Computed values

bulk GaN (P63mc) in which tin occupies 6.25% of the gallium positions (impurity density 2.7×10²¹ cm⁻³), periodic neutral impurities, r2SCAN lattice of the undoped host, spin-orbit coupling neglected / TASK on r²SCAN geometries (remark: the same calculation in HSE06 missed its lab check) / calculated change in the band gap (undoped host with as many electrons in jellium) -0.101 eV / rise of the absorption edge (undoped host with as many electrons in jellium) 2.148 eV / optical effective mass (undoped host with as many electrons in jellium) 0.601 m_e / unscreened plasma energy (undoped host with as many electrons in jellium) 2.51 eV
gas-phase reaction Ge2H6 + NH3 → GeH2(GeH3)(NH2) + H2 / PBE0-D3(BJ) (remark: not checked against measurements) / reaction enthalpy at 298 K 23.3 kJ/mol / reaction entropy at 298 K and 1 bar -11 J/(mol K)
gas-phase silylation Al(CH3CH(CH3)O)(CH3)2 + SiH4 → Al(CH3CH(CH3)O)(SiH3)(CH3) + CH4 / r²SCAN-D4//ωB97X-D3(BJ) (remark: not checked against measurements) / reaction enthalpy at 298 K -5.2 kJ/mol
a-InGaZnO₄ (cooling rate 270 K/ps), Ga atom (bonded to 5 O; 3.87 Å from the defect) at interstitial H (charge +1; as a hydroxyl; nearest metals Ga at 2.3 Å, Zn at 2.5 Å, Zn at 2.7 Å, In at 2.8 Å and In at 3.5 Å) / HSE06 on r²SCAN geometries (remark: such values missed their lab check; a learned potential made the glass; includes a lasting rearrangement of the glass) / quadrupole coupling C_Q of ⁷¹Ga -13.6 MHz
[Al(C₃H₆NO₃)(H₂O)₄]²⁺(aq), octahedral, singlet, ligand bound by 1 amine N and 1 carboxyl O, protonated at alcohol O; ligand, in any protonation state: L-serinate / ωB97M-V/SMD//B3LYP-D4 with no outer waters / Wiberg bond order from Al to the ligand's carboxyl O 0.45 / Wiberg bond order from Al to the ligand's amine N 0.37 / lowest Wiberg bond order from Al to water 0.36 / highest Wiberg bond order from Al to water 0.38
β-Si3N4(0001) with 6.0 F and 6.0 NH per nm², recoil ejection of NH from the surface, T = 0 K, supercell area 1.50 nm², outward normal recoil of the whole NH species, with its N atom 1.32 Å deeper than the topmost atom and 2 N–Si bonds to the surface / HSE06 on r²SCAN geometries (remark: not checked against measurements) / frozen-atom removal energy (to take neutral NH far away with every atom frozen) 7.58 eV
α-cristobalite SiO2(101) with 4.9 single silanols per nm², band of the C-C stretch of CH bonded to two C and Hf (mixed with the bend of CH bonded to two C and Hf; C-C stretch of CH3 bonded to C; the 3rd highest in wavenumber of 3 such; 2 modes per cell) at the reacting site after the step O-H* + Hf(MeCp)2Me(OMe) → O-Hf(MeCp)2(OMe)* + CH4, 1.6 nm² cell / DFT (PBEsol) (remark: such values missed their lab check in r2SCAN+rVV10; the product may have lower forms) / harmonic wavenumber (intensity-weighted mean) 1247 cm-1
bare W(110) slab, reaction HfCp(NMe2)3 → C11H22HfN3* + H* (by C-H scission; HfCp(NMe2)3 = (cyclopentadienyl)tris(dimethylamido)hafnium) at a full inhibitor layer of (dimethylamino)trimethylsilane (bound by SiMe3(NMe2) → SiC5H14N* + ½ H2; 2.0 per nm²), surface cell area 1.48 nm², p = 10 Pa / transition-state theory on r²SCAN+rVV10 (remark: not checked against measurements; assumes that the H is carried off; the inhibitors move aside, over an unknown barrier; with estimated vibrations) / log10 of the net rate per site in s⁻¹, ignoring competing reactions (150 °C) -12.2 / log10 of the net rate per site in s⁻¹, ignoring competing reactions (250 °C) -11.2 / log10 of the net rate per site in s⁻¹, ignoring competing reactions (350 °C) -10.6
monoclinic (P21/c) HfO2 with La on 12.5% of the cation sites and Mo on 6.25% of the cation sites, stress-free, one quasi-random Hf26La4Mo2O64 cell / HSE06 on r²SCAN+rVV10 geometries (remark: not checked against measurements; the monoclinic phase is strongly distorted) / calculated band gap (counting any defect levels) 3.25 eV
slab model of the orthorhombic Pca21 HfO₂ (001) surface (free-standing, 8 cation layers), polar axis along c, clean surfaces, labeled by the as-cut polarization / HSE06 on r²SCAN+rVV10 geometries (remark: not checked against measurements; the film left that phase as it relaxed, and what it became depends on the search; the k-mesh can miss a band edge) / ionisation energy (polarization's positive face) 8.13 eV / ionisation energy (polarization's negative face) 8.13 eV / electron affinity (polarization's positive face) 2.83 eV / electron affinity (polarization's negative face) 2.83 eV / calculated band gap (counting any surface states) 5.30 eV
bare NiAl(110) surface, F atom (in F5W; bonded to W; one of 2 alike) of reacted WF6 (split into F5W (on Al and Ni) and F (on Al)), coverage 1.08 × 10¹⁴ cm⁻² / r²SCAN ΔSCF on r²SCAN+rVV10 geometries (remark: not checked against measurements; other products may be lower) / core-level F 1s binding-energy shift (relative to F bonded to W in gaseous WF6, after adding the adsorbate-free surface's work function) -4.11 eV / initial-state part of the F 1s shift (relative to F bonded to W in gaseous WF6, after adding the adsorbate-free surface's work function) -1.23 eV / final-state (screening) part of the F 1s shift (relative to F bonded to W in gaseous WF6, after adding the adsorbate-free surface's work function) -2.88 eV
anatase TiO2 with 4 Zr for Ti in 8 formula units, one quasi-random cell, stress-free, space group P21, the ideal anatase cell's axes a ≤ b / DFT (PBEsol) (remark: not checked against measurements) / lattice constant a 3.884 Å / lattice constant b 3.884 Å / lattice constant c 10.145 Å / volume per formula unit 38.26 Å³ / largest deviation of a cell angle from 90° 0.5 degrees